Ga₅PAsSb₃ in R3m, +1.5% uniaxial deformation along [112̄0]
functional: r2SCAN
c: 51.10 Å
mass density: 5.223 g/cm³
nearest-neighbor distance averaged over all atoms: 2.506 Å
shortest Ga–neighbor distance in the first coordination shell: 2.361 Å
longest center-to-vertex distance in the Ga coordination polyhedron: 2.662 Å
⟨ε⊥⟩: -0.377 %